Simulation summary

Compound; Space group; Case; Theory; Remark; Result
UNi4Al; F-43m; neutral Ni-on-Al antisite, 24-atom cell, from the pure elements; PBEsol; -; defect formation energy 0.07 eV
KCsH₂Br₄; I422; -; WC; -; energy of formation -1.32 eV/atom
NaKS; P4/nmm; -; HSE06; -; "calculated widest gap near the Fermi level 3.538 eV; calculated gap between filled and empty levels 3.538 eV"
(0 1 0) Au₂Rb₂SeTe surface; Amm2; 3.5-Å-thick slab; SG4; doubtful: the cells may differ in a second way, such as a distortion that only some of them made, so their differences needn't come from the stated change; ionization energy 3.86 eV
IrMg₂Ca; Cmcm; substitutional Ag impurity at the Mg site, 1 out of 16; rMS-RPBEl; doubtful: it includes the strain energy of another functional's geometry; substitution energy 0.53 eV
Bi₂Pd₄Sr; I4/mcm; substitutional Au impurity at the Pd site, with 12.5% gold; r2SCAN; -; "lattice constant a 8.437 Å; lattice constant c 8.765 Å; mean distance from the doped site to its 11 nearest neighbours 3.049 Å; change in volume per atom 2.092 %"
CdZn3S3Se; Cm; (010) surface, 3.9 Å film; PBEsol; -; electron affinity 3.40 eV
(1 0 0) Pb₂MgSSe₂ surface; Imm2; 8.1-Å-thick slab; HSE06; -; ionization energy 5.07 eV
Mg2NiCoSb2; Ibam; -; HISS; -; net moment 0.31 μB/atom
(0 0 1) Nb₃CN₂ surface; Immm; 4.7-Å-thick slab; PBEsol; -; work function 3.66 eV
InHf₂N; P6₃/mmc; -; PBEsol; -; density of states within about 0.4 eV of the Fermi level 0.343 states/eV per atom
Mg3ZnIn4As4Se4; R3m; -; r2SCAN; -; energy of formation -0.79 eV/atom
As₅P; Aem2; -; rev-vdW-DF2; -; "lattice constant a 13.19 Å; lattice constant b 3.686 Å; lattice constant c 10.96 Å"
(112̄0) TlYGeBr₆ surface; P312; 14.4-Å-thick slab; HSE06; -; surface energy 0.13 J/m2
Pt2S3Se; Cm; sheet, 2 layers; optB88-vdW; doubtful; electron affinity 5.19 eV
RbCoBiCl6; P312; (11-20) surface, 10.0 Å film; PBEsol; -; net moment 0.33 μB/atom